Simulation summary

r2SCAN meta-GGA gives an O atom (bonded to 2 Ga and 1 Zn; 3.43 Å from the defect) at interstitial H (charge +1; as a hydroxyl; nearest metals Ga at 2.5 Å, Zn at 2.5 Å, Zn at 2.7 Å, Ga at 2.7 Å and Ga at 2.8 Å) in amorphous InGaZnO4 (remark: such values missed their lab check; a learned potential made the glass; includes a lasting rearrangement of the glass) a quadrupole coupling C_Q of ¹⁷O of 4.98 MHz and a field-gradient asymmetry η of 0.50.